At the transition-state theory on rev-vdW-DF2 with r²SCAN+rVV10's prefactor level, a single Cl adatom on clean InAs(110) (remark: the same calculation in r2SCAN+rVV10 missed its lab check on barriers) shows a hopping rate per path in the second easiest direction at 25 °C of 0.00060 s⁻¹, a hopping rate per path in the second easiest direction at 100 °C of 0.88 s⁻¹, a hopping rate per path in the second easiest direction at 250 °C of 3600 s⁻¹ and a hopping rate per path in the second easiest direction at 400 °C of 360000 s⁻¹.
According to r2SCAN, F_O in amorphous In-Zn oxide (In:Zn = 2:1) (charge +1, as a fluoride ion, with F bonded to Zn at 2.05 Å, In at 2.17 Å, Zn at 2.18 Å, In at 2.57 Å) (remark: a learned potential made the glass) has an ω$_{max}$ of the defect (harmonic, host fixed) of 388 cm-1 and a net atomic charge of that F from Bader analysis of -0.80 e.
At the r2SCAN level, interstitial O near the interface of SiO2 on 4H-SiC(1-100) (0.0 Å into the 4H-SiC from interface 2, bonded to 1 C + 1 Si at charge +1, bonded to 2 Si at charge -2) (remark: one site in one model; the defect moves or rebonds away from this site; the same calculation in HSE06 missed its lab check) shows an E$_t$ − E$_v$ (0/-2), 4H-SiC of 2.18 eV.
At the r2SCAN level, He migration by the interstitial mechanism in cubic Sc2O3 (Ia-3) (path: the lowest for long-range travel, charge 0) (remark: not checked against measurements) shows an E$_m$ of 1.11 eV, a migration volume ΔV$_m$ = ∂E$_m$/∂P of 2.2 Å3, a rate of change of the diffusion barrier with equibiaxial tensile strain in the (001) plane, lowest value over orientations of -46 meV/%, a dE_m/dε for in-plane biaxial strain, (001) plane (ε > 0 in tension, max. over orientations) of 5 meV/%, a (∂E$_m$/∂ε)_min over orientations, uniaxial stress along [110], tension positive of -44 meV/% and a largest (most positive) strain coefficient of the migration energy among orientations, under uniaxial tension along [110] of 12 meV/%.
According to HSE06, a C-on-O substitution in A-type lanthana (charge 0, spin 1, on the O site with 6 La at a mean 2.73 Å, about C2h symmetry, nucleus: O with 4 La at 2.34 to 2.44 Å, 5.07 Å from the atom with the most spin, mean of 4 alike) has an a$_{iso}$(¹⁷O) of -1.90 MHz, an A$_{dip}$(¹⁷O) (A∥ = A$_{iso}$ + 2A_dip) of -0.72 MHz, a ¹⁷O quadrupolar coupling constant C$_Q$ of -0.49 MHz, a η of 0.21, a spin density integrated over the atom's Voronoi cell of 0.008 electrons and a N$_p$↑ − N$_p$↓ in the atom's PAW sphere of 0.007 electrons.
At the r2SCAN level, Ta on Hf's site next to interstitial N in monoclinic HfO2 (P21/c) (charge 0, on the O site with 3 Hf at 2.04 to 2.14 Å) (remark: such values missed their lab check, which had only other elements) shows a Hf 4f E$_B$(defective) − E$_B$(pristine) in the initial-state picture for an atom 2.4 Å from the defect centre of -0.05 eV, a Hf 4f E$_B$(defective) − E$_B$(pristine) in the initial-state picture for an atom 3.0 Å from the defect centre of -0.09 eV and a Hf 4f E$_B$(defective) − E$_B$(pristine) in the initial-state picture for an atom 3.6 Å from the defect centre of 0.13 eV.
According to r²SCAN+rVV10, O_i near the a-Al$_2$O$_3$/1L-MoS$_2$ interface (0.4 Å into the monolayer MoS2 from interface 1, bonded to 1 S at charge 0, bonded to 2 Al + 1 H at charge -2, Fermi level at the VBM of monolayer MoS2, against O2 molecules) (remark: one site in one model; the defect moves or rebonds away from this site; its depth differs with its charge; not checked against measurements) has a formation energy of the -1 charge state of 2.07 eV and a formation energy of the -2 charge state of 3.24 eV.
At the binary-encounter-Bethe (BEB) theory on G0W0 levels//ωB97X-D3(BJ) level, gaseous Cu(NH2)(acac) (name: (acetylacetonato)(amido)copper) (remark: not checked against measurements) shows a k$_{iz}$ (Maxwellian, T$_e$ = 2 eV) of 5.8e-16 m³/s, a k$_{iz}$ (Maxwellian, T$_e$ = 3 eV) of 4.2e-15 m³/s, a k$_{iz}$ (Maxwellian, T$_e$ = 5 eV) of 2.6e-14 m³/s and a k$_{iz}$ (Maxwellian, T$_e$ = 10 eV) of 1.4e-13 m³/s.